DFT results

1. Lu2Ge2O7 (C2/m), N substituting for O (site 3 of 3), 1 in 21: r2SCAN+D3(BJ)-ATM (remark: doubtful: it includes the strain energy of another functional's geometry) substitution energy 4.99 eV
2. AuGeZn (#216): DFT-PBEsol (remark: without LO-TO splitting) highest zone-center phonon frequency 157 cm-1
3. HfPd4Pt2Zr (#123): r2SCAN-L (remark: doubtful: it includes the strain energy of another functional's geometry) energy of mixing from HfPtPd2 and ZrPtPd2 in the P4/mmm structure 1.451 meV/atom
4. CdMg2Se3(010) slab (#9), 19.0 Å slab: DFT-HSE06 surface energy 0.41 J/m2
5. orthorhombic AlO3Y, palladium dopant on an aluminum site (Pd_Al), dopant: Pd, 25%: MVS net spin moment of the cell 1 μB, largest spin moment on one atom 0.695 μB
6. Mg2O8SrV2 (#160): PBEsol+U (remark: doubtful: it includes the strain energy of another functional's geometry) energy of mixing from Sr3V2O8 and Mg3V2O8 in the R-3m structure 109.3 meV/atom
7. CdHgS4Zn2 (#82), neutral cadmium vacancy defect (v_Cd), 32 atoms/cell: DFT-r2SCAN (remark: doubtful: the moment doesn't fit the electron count, so bands are partly filled on this k-mesh) computed widest gap near the Fermi level 1.436 eV, computed gap between filled and empty levels 0.000 eV
8. ordered Hf0.5Zr0.5O2 (#88): PBE0@PBE computed widest gap near the Fermi level 6.984 eV, computed gap between filled and empty levels 6.984 eV
9. Ir3Rh5 (Pmm2), neutral Ir vacancy (site 1 of 2), 32-atom cell: DFT-HSE06 density of states within about 0.4 eV of the Fermi level 0.868 states/eV per atom
10. Ba2Mg2PbGe (Imma): DFT-r2SCAN computed band gap 0.00 eV
11. Co4Ni3Pd(010) slab (#12), 3.8 Å slab: DFT-r2SCAN surface energy 2.29 J/m2
12. MoTe8TiW2 (#156), neutral tellurium vacancy defect (v_Te) (site 2 of 8), 36 atoms/cell: r2SCAN+rVV10 density of states within about 0.4 eV of the Fermi level 0.335 states/eV per atom